First-principles data

* rutile-structured TiO2 with 2 aluminum substituted for titanium and 1 missing oxygen atom per 16 formula units, coherent epitaxial (101) film on SnO2, most stable of the arrangements tested, P1 structure: PBEsol (remark: not checked against measurements; the rutile cell can't hold a distortion that may lower it; for one orientation of the dopants) strain energy E_strain relative to the zero-stress cell 122.2 meV per formula unit, mean of the two in-plane principal stresses (tension taken as positive) 10.6 GPa, basal-parameter misfit strain imposed on the film plane (+ tensile, − compressive) 4.13 %, in-plane strain imposed via lattice parameter c (positive = tensile) 9.50 %